We ran PBEsol on a neutral C-on-N antisite defect (CN) (site 2 of 5) in WNb6C2N5 (P1) (pure-element reservoirs, 28-atom supercell) and found that its E_f is 1.88 eV.